Q: What does DFT (r2SCAN) give for Ca3Fe2Pd2As4 (C2/m)?
A: The volume is 19 Å^3/atom.

Q: What does r2SCAN+rVV10 give for Bi1 Nb1 Sb2 Te6 (P1)?
A: The maximum atomic magnetic moment μ_max is 0.59 μ_B, the saturation magnetisation μ_0M_s is 0.00 T, the magnitude of the spin polarisation P at the Fermi energy is 4 % and the E(lowest non-FM order) − E(FM) is -7 meV per magnetic atom.

Task: estimate the PBEsol+DMFT at 600 K with a fixed double counting, paramagnetic result for Ni1 V3 Y2 (C2) (double counting: fixed, bands: pbesol, kelvin: 600).
Answer: DMFT bandgap E_g in the PM phase 0.0 eV, DMFT mass renormalization 1.80, γ_DMFT per f.u. 42.7 mJ/(mol K²), largest screened local moment along one axis from paramagnetic DMFT 1.10 μ_B and highest DMFT-calculated instantaneous local moment along the quantization axis 2.27 μ_B

Task: estimate the r2SCAN+rVV10 result for Ga1 Sb1 Sn2 (P3m1).
Answer: ρ 5.61 g cm⁻³, energy relative to the most stable decomposition products 60 meV atom⁻¹, cohesive energy (E_coh) 3.23 eV/atom and electronic DOS g(E_F) 0.03 per eV per atom